Simulation summary

Compound	Space group	Theory	Formation energy [eV/atom]
BaCoP2O7	P-1	r²SCAN+U	-2.64